Computed values

Au3TeBr in R3m / r2SCAN+D4 / net magnetization 0.00 Bohr magnetons per atom
KN3 in Pnnm / PBE0 / net magnetization 0.00 Bohr magnetons per atom
IrB2 in Fm-3m / r2SCAN / net magnetization 0.00 Bohr magnetons per atom
Cu3 S2 in Im-3 / r2SCAN / net magnetization 0.00 Bohr magnetons per atom